Task: estimate the HSE06+D3 result for CaMgP2Te3Se3 in P1, no. 1.
Answer: calculated smallest direct gap 2.290 eV

Q: What does DFT (r2SCAN) give for Na3ClBr2 in P-3m1, no. 164?
A: The conduction-band effective mass is 0.35 m_0.

Task: estimate the SevenNet-0 (machine-learned potential) result for Hg2Cd5S7 in I-4m2.
Answer: VRH shear modulus G 10.53 GPa, Young's modulus (Voigt–Reuss–Hill average) 29.51 GPa, elastic stiffness c11 68.15 GPa, elastic stiffness c12 32.86 GPa, elastic stiffness c13 46.20 GPa and elastic stiffness c33 58.52 GPa

Q: What does MS-B86bl give for Mn2RuGa in P4/mmm (remark: not the ground state)?
A: The average volume per atom is 13.0 Å³/atom.

Task: estimate the PBEsol+D3 result for In3Ga2AlP6 in Pm, no. 6 (+4.5% shear strain between [010] and [100]).
Answer: conduction-band effective mass 0.10 m_0

Task: estimate the DFT (PBEsol) result for A15 V3Ge (remark: without LO-TO splitting).
Answer: highest phonon wavenumber at q = 0 (without LO–TO splitting) 279 cm-1

Task: estimate the DFT-LDA result for AgPd2Zn in P4/mmm (started as P4/mmm).
Answer: polycrystalline transverse sound velocity 2.158 km/s and Debye temperature Θ_D from the average sound velocity 298.9 K

Task: estimate the PET-OMAD-S (machine-learned potential) result for Sn7Ge5 in Cm, no. 8.
Answer: ΔE_f 0.08 eV per atom

Task: estimate the DFT (r2SCAN) result for Ir5NiCu4 in P3m1, no. 156.
Answer: density of states N(E) averaged over approximately E_F ± 0.2 eV 1.026 states/eV per atom

Task: estimate the MACE-MPA-0 (machine-learned potential) result for Y2Si2O7 in Fd-3m, no. 227.
Answer: ΔE_f -3.22 eV per atom

Task: estimate the hybrid DFT (HSE06) result for CdLaAu2Zn2 in P-3m1, no. 164 (+0.75% uniaxial strain along [11-20]).
Answer: density of states N(E) averaged over approximately E_F ± 0.2 eV 0.438 states/eV per atom, energy difference ΔE with respect to the unstrained lattice 0.363 meV per atom and uniaxial stress σ (positive in tension) 0.698 GPa

Q: What does hybrid DFT (HSE06) give for B5P2NSb2 in R3m, no. 160?
A: The calculated bandgap energy is 0.00 eV.

Task: estimate the hybrid DFT (HSE06) result for Mg2ZnCdO4 in C2/m (on the lattice of Mg2ZnGeO4).
Answer: calculated smallest direct gap 3.880 eV and median of the energy distribution of optical transitions 10.74 eV

Q: What does DFT (r2SCAN) give for LaY2Co4Ga2 in C2/m, no. 12 (+0.75% uniaxial strain along [001])?
A: The average volume per atom is 18.8 Å³/atom.

Q: What does DFT-LDA give for FePtSe in P-3m1, no. 164?
A: The total magnetic moment per atom is 0.82 μB per atom.

Q: What does DFT (PBEsol) give for BaSrScHfO6 in F-43m, no. 216?
A: The K_0 is 144 GPa.

Q: What does DFT (r2SCAN) give for CdGaSbS in R3m (+3% biaxial strain in the (11-20) plane, other dimensions held)?
A: The energy difference ΔE with respect to the unstrained lattice is 18.37 meV per atom and the average in-plane stress (tensile positive) is 3.554 GPa.

Task: estimate the rev-vdW-DF2 result for YAuSTe in R-3m (on the lattice of LaAuSTe).
Answer: density of states N(E) averaged over approximately E_F ± 0.2 eV 0.025 states/eV per atom

Q: What does HSE03 give for Co2Pt2Cu3 in C2/m (+1.5% biaxial strain in the (001) plane)?
A: The density of states N(E) averaged over approximately E_F ± 0.2 eV is 0.327 states/eV per atom, the spin polarization around the Fermi energy is -28.19 % and the largest on-site spin moment is 2.341 Bohr magnetons.

Task: estimate the hybrid DFT (HSE06) result for Mg2SiS4 in P-3m1 (+2% uniaxial strain along [11-20], other dimensions held).
Answer: average nearest-neighbor distance 2.263 Å, min. Mg–1NN distance 2.564 Å and distance from magnesium to the furthest atom in its first coordination sphere 2.749 Å

Task: estimate the rigid-ion Morse (force field) result for ordered Ba0.5Sr0.5Al2O4 in P1, no. 1.
Answer: average volume per atom 13.9 Å³/atom

Q: What does r²SCAN+rVV10 give for Cs2KCrF6 in Fm-3m, no. 225?
A: The calculated bandgap energy is 3.70 eV.

Task: estimate the WC result for MgZrN2 in P3m1.
Answer: calculated bandgap energy 2.19 eV

Q: What does PET-OMAD-S (machine-learned potential) give for LaVSe4 in I41/a?
A: The VRH shear modulus G is 14.02 GPa, the Young's modulus (Voigt–Reuss–Hill average) is 38.20 GPa, the elastic stiffness c11 is 64.03 GPa, the elastic stiffness c12 is 35.23 GPa, the elastic stiffness c13 is 39.73 GPa and the elastic stiffness c33 is 59.87 GPa.